DFT results

gaseous sulfur hexafluoride (SF6), S atom (bonded to 6 F), isolated-molecule calculation | r2SCAN+rVV10 | S–F bond length: 1.57 angstrom
bare Ir(111) surface, S atom (in F3S; bonded to 3 F, and to Ir of the surface) of reacted SF6 (split into F3S (on Ir) and 3 × F (on Ir)), coverage 0.98 × 10¹⁴ cm⁻² | r2SCAN+rVV10 (remark: other products may be lower) | S–F bond length: 1.55 angstrom | sulfur–iridium bond distance to the surface: 2.05 angstrom | vertical distance above the highest heavy atom of the adsorbate-free surface: 2.3 angstrom